{"formula": "Ba2HfOS3", "sg": "Immm", "case": "+1% biaxial strain in (001), no Poisson relaxation", "xc": "PBEsol", "E(ε) − E(0) [meV/atom]": 2.943, "average of the two in-plane principal stresses (tension taken as positive) [GPa]": 2.047}
{"formula": "Ge3Mg4Sr", "sg": "P4/mmm", "xc": "LAK", "remark": "doubtful: it includes the strain energy of another functional's geometry", "formation energy from the elements [eV per atom]": -0.34}
{"formula": "RbBrF", "sg": "I4/mmm", "xc": "HSE06", "theoretical density [g/cm³]": 3.696, "average nearest-neighbor distance [angstrom]": 2.542, "unit cell dimension a [angstrom]": 4.088, "length of lattice vector c [angstrom]": 19.83, "average Br-site bond length (2 nearest neighbors) [angstrom]": 2.427}
{"formula": "BaCaSeTe", "sg": "P21/m", "case": "Pm ordering, 50% unlike pairs", "xc": "r²SCAN", "computed band-gap energy [eV]": 1.88}
{"formula": "cubic cesium lead trichloride", "case": "under uniaxial strain of +3% in the [110] direction", "xc": "GLLB-SC", "computed lowest direct bandgap [eV]": 3.514}
{"formula": "wurtzite gallium(III) arsenide", "sg": "P63mc", "case": "sheared by +1.8% between the [0001] and [1-100] axes", "xc": "HSE06", "onset of the high-absorption region (α ≥ 10/μm) [eV]": 2.792, "reflectivity R(λ = 589 nm) [%]": 30.10, "index of refraction n for 589 nm light": 3.424, "imaginary part of the refractive index at 589 nm": 0.155, "index of refraction n for 193 nm light": 1.931, "imaginary part of the refractive index at 193 nm": 2.914, "experiment": "unstrained GaAs (F-43m): refractive index 3.3 (below the gap)"}
{"formula": "MnTe8Ti", "sg": "P422", "xc": "r2SCAN+SOC", "DOS near E_F (about ±0.2 eV) [states/eV per atom]": 0.425, "highest spin magnetic moment among all atomic sites [Bohr magnetons]": 4.108, "largest single-atom μ_orb (magnitude) [Bohr magnetons]": 0.019}
{"formula": "Cu7Zn", "sg": "Fm-3m", "xc": "GFN1-xTB (tight binding)", "polycrystalline shear modulus in the Voigt-Reuss-Hill approximation [GPa]": 12.75, "Young's modulus E in the Hill approximation [GPa]": 35.78, "C11 [GPa]": 73.57, "C12 [GPa]": 56.10, "C44 [GPa]": 16.42, "ν_VRH": 0.404}
{"formula": "AsBiFe2NSr2", "sg": "Cm", "xc": "PBEsol", "unit cell dimension a [angstrom]": 11.43, "length of lattice vector b [angstrom]": 4.064, "length of lattice vector c [angstrom]": 7.342, "theoretical density [g/cm³]": 6.879, "average nearest-neighbor distance [angstrom]": 2.244, "β (conventional cell) [deg]": 124.1}
{"formula": "Ba3CaO10Ti4", "sg": "I4/mmm", "xc": "HSE06", "net magnetic moment μ [μ_B/atom]": 0.02}
{"formula": "Cl4O2PuRb2", "sg": "C2/m", "xc": "PBEsol+U", "highest spin magnetic moment among all atomic sites [Bohr magnetons]": 2.358}
{"formula": "CaCoF5", "sg": "Immm", "xc": "SCAN+rVV10", "net magnetic moment μ [μ_B/atom]": 0.00}
{"formula": "body-centered cubic argon", "xc": "HSE06+BSE", "binding energy of the lowest Q = 0 exciton [eV]": 2.535, "energy of the first bright exciton [eV]": 7.631, "refractive index at 589 nm including excitonic effects": 1.388, "experiment": "Ar (solid, Fm-3m): exciton binding energy 2.36 eV (depends on the exciton model applied), refractive index 1.29 (20 K)"}
{"formula": "MgS6Sn5", "sg": "C2/m", "xc": "MACE-MPA-0 (machine-learned potential)", "V/N [Å³ per atom]": 24.2}
{"formula": "CoGeRhTi", "sg": "R3m", "case": "+1.6% biaxial strain in (0001), no Poisson relaxation", "xc": "HSE06", "highest spin magnetic moment among all atomic sites [Bohr magnetons]": 1.793}
{"formula": "S5Sn4Te3", "sg": "P3m1", "case": "under uniaxial strain of -2% in the [1-100] direction", "xc": "r2SCAN+D3(BJ)", "unit cell dimension a [angstrom]": 3.771, "length of lattice vector c [angstrom]": 25.08, "theoretical density [g/cm³]": 5.394, "average nearest-neighbor distance [angstrom]": 2.682, "d_min(Sn–first shell) [angstrom]": 2.579, "first-shell Sn bond distance (max.) [angstrom]": 2.895}
{"formula": "ZrNiPdSi2", "sg": "I-4m2", "xc": "HSE06", "formation energy from the elements [eV per atom]": -0.87}
{"formula": "Ba4Hf3S10", "sg": "I4/mmm", "xc": "PBEsol", "computed lowest direct bandgap [eV]": 0.908}
{"formula": "LaSn", "sg": "Pm-3m", "xc": "r²SCAN", "V/N [Å³ per atom]": 31.4}
{"formula": "Ge2PtTi", "sg": "Pmc21", "case": "+3% strain along the [010] axis, no transverse cell relaxation", "xc": "PBEsol", "average nearest-neighbor distance [angstrom]": 2.563, "d_min(Ge–first shell) [angstrom]": 2.513, "first-shell Ge bond distance (max.) [angstrom]": 2.893}
{"formula": "NbSn2TaY2", "sg": "P-4m2", "case": "sheared by +4.5% between the [110] and [001] axes", "xc": "PBEsol+DMFT", "max. long-lived d moment (PM state) [Bohr magnetons]": 0.101, "max. instantaneous d moment [Bohr magnetons]": 1.729, "quasiparticle mass enhancement": 1.022}
{"formula": "CoIn4Pd", "sg": "P4/mmm", "xc": "PBEsol", "softest optical mode frequency at q = 0 (negative if unstable) [1/cm]": 83.20}
{"formula": "lithium nitrate", "sg": "R-3c", "case": "under uniaxial strain of +0.5% in the [1-100] direction", "xc": "SevenNet-0+D3(BJ) (machine-learned potential)", "V/N [Å³ per atom]": 9.7}
{"formula": "HfNb3Pt4Si4", "sg": "Pm", "xc": "r²SCAN", "theoretical density [g/cm³]": 12.16, "average nearest-neighbor distance [angstrom]": 2.502, "unit cell dimension a [angstrom]": 6.481, "length of lattice vector b [angstrom]": 3.838, "length of lattice vector c [angstrom]": 7.412, "β (conventional cell) [deg]": 90.20}
{"formula": "Pb2MgSn3S6", "sg": "C2/m", "xc": "PBEsol", "computed band-gap energy [eV]": 0.28}
{"formula": "CPb2Si", "sg": "R3m", "case": "external pressure of 1.5 GPa", "xc": "HSE06", "computed band-gap energy [eV]": 0.00}
{"formula": "BiNSc3", "sg": "Pm-3m", "xc": "LDA", "DOS near E_F (about ±0.2 eV) [states/eV per atom]": 0.861}
{"formula": "MoSe6Te2W3", "sg": "Pmm2", "xc": "PET-MAD-S 1.6 (machine-learned potential)", "remark": "doubtful: it includes the strain energy of another functional's geometry", "formation energy from the elements [eV per atom]": -0.50}
{"formula": "Fe4Hf3Ti", "sg": "P4/mmm", "xc": "r²SCAN", "C33 [GPa]": 380.9, "C44 [GPa]": 83.53, "ν_VRH": 0.263, "speed of sound (longitudinal, polycrystalline) [km s⁻¹]": 5.327, "polycrystalline transverse sound velocity [km s⁻¹]": 3.021, "Debye temperature from elastic constants [K]": 409.0}
{"formula": "Fe2PdRh5", "sg": "I4/mmm", "xc": "MACE-MPA-0 (machine-learned potential)", "V/N [Å³ per atom]": 14.1}
{"formula": "LiNbIrGa", "sg": "F-43m", "xc": "LDA (VWN)", "electron effective mass [m0]": 0.28}
{"formula": "Cr3Hf2N6Zr", "sg": "P-62m", "case": "in the Hf2ZrMo3N6 lattice", "xc": "PBEsol+DMFT", "max. long-lived d moment (PM state) [Bohr magnetons]": 0.763, "max. instantaneous d moment [Bohr magnetons]": 2.099, "quasiparticle mass enhancement": 1.675}